DFT results

* MgBeZn₂S₄ (I4̄2m): MACE-MPA-0 (machine-learned potential) G_Hill 32.33 GPa, Young's modulus (Voigt–Reuss–Hill average) 84.29 GPa, C11 101.9 GPa, C12 59.47 GPa, C13 58.42 GPa, C33 88.84 GPa
* CsKGe₂Bi₂ (P3m1): GGA-PBEsol G_Hill 14.12 GPa, Young's modulus (Voigt–Reuss–Hill average) 35.61 GPa, C11 47.38 GPa, C12 19.42 GPa, C13 13.35 GPa, C33 38.80 GPa
* C₁₀H₁₂As₂ (P1̄): rVV10 G_Hill 4.22 GPa, Young's modulus (Voigt–Reuss–Hill average) 11.27 GPa, VRH Poisson's ratio 0.335
* La₃Zn₂Ga₄ (C2/m): SevenNet-0 (machine-learned potential) G_Hill 12.94 GPa, Young's modulus (Voigt–Reuss–Hill average) 36.04 GPa, VRH Poisson's ratio 0.393, polycrystalline longitudinal sound velocity 3.403 km/s, S-wave velocity of the polycrystalline material 1.428 km/s, Debye temperature (elastic) 166.6 K
* V₆SnSb (Pm3̄): SevenNet-0 (machine-learned potential) G_Hill 46.48 GPa, Young's modulus (Voigt–Reuss–Hill average) 126.5 GPa, C11 209.5 GPa, C12 121.7 GPa, C44 48.27 GPa, VRH Poisson's ratio 0.360
* Sc₄AsS₃ (I4/mmm): MACE-MPA-0 (machine-learned potential) G_Hill 64.91 GPa, Young's modulus (Voigt–Reuss–Hill average) 160.3 GPa, C11 243.7 GPa, C12 28.17 GPa, C13 27.54 GPa, C33 253.9 GPa
* TiRu₃ (Pm3̄m): r²SCAN (remark: doubtful) G_Hill 111.0 GPa, VRH Poisson's ratio 0.318, polycrystalline longitudinal sound velocity 6.316 km/s, S-wave velocity of the polycrystalline material 3.264 km/s, Debye temperature (elastic) 451.5 K
* PdAuBi2 (P-3m1), at 2 GPa: SevenNet-l3i5 (machine-learned potential) G_Hill 11.41 GPa, Young's modulus (Voigt–Reuss–Hill average) 32.71 GPa, C11 94.50 GPa, C12 84.36 GPa, C13 66.10 GPa, C33 120.5 GPa
* CaBiPO6 (P312): GGA-PBEsol G_Hill 53.41 GPa, Young's modulus (Voigt–Reuss–Hill average) 138.1 GPa, C11 256.9 GPa, C12 131.6 GPa, C13 51.22 GPa
* Rb₂Sb₂OSe₃ (P1): r²SCAN G_Hill 5.76 GPa, Young's modulus (Voigt–Reuss–Hill average) 14.97 GPa, VRH Poisson's ratio 0.298, polycrystalline longitudinal sound velocity 2.227 km/s, S-wave velocity of the polycrystalline material 1.194 km/s
* CSe₂ (C2/c): r²SCAN+D3(BJ) G_Hill 3.49 GPa, Young's modulus (Voigt–Reuss–Hill average) 8.91 GPa
* InSeO₃Cl (P2₁/m): SevenNet-0 (machine-learned potential) G_Hill 15.64 GPa, Young's modulus (Voigt–Reuss–Hill average) 42.19 GPa, VRH Poisson's ratio 0.349, polycrystalline longitudinal sound velocity 4.053 km/s, S-wave velocity of the polycrystalline material 1.953 km/s, Debye temperature (elastic) 246.2 K
* V8Ru3Pd (P4/mmm): r²SCAN (remark: doubtful) G_Hill 101.0 GPa, Young's modulus (Voigt–Reuss–Hill average) 263.2 GPa, C11 379.9 GPa, C12 154.8 GPa, C13 153.1 GPa, C33 332.8 GPa
* InAlAsSb (Pmc2₁), fixed InAlPSb cell: GGA-PBEsol G_Hill 26.42 GPa, Young's modulus (Voigt–Reuss–Hill average) 70.37 GPa, VRH Poisson's ratio 0.332, polycrystalline longitudinal sound velocity 4.480 km/s, S-wave velocity of the polycrystalline material 2.246 km/s
* LiAgScAlS4 (I-4), on the lattice of LiAgAlGaS4: GGA-PBEsol G_Hill 10.13 GPa, Young's modulus (Voigt–Reuss–Hill average) 28.90 GPa, C11 77.83 GPa, C12 66.06 GPa, C13 60.51 GPa
* Hg3STe2 (Imm2): PET-OMat-S (machine-learned potential) G_Hill 13.42 GPa, Young's modulus (Voigt–Reuss–Hill average) 35.87 GPa, VRH Poisson's ratio 0.336, polycrystalline longitudinal sound velocity 2.716 km/s, S-wave velocity of the polycrystalline material 1.349 km/s, Debye temperature (elastic) 140.0 K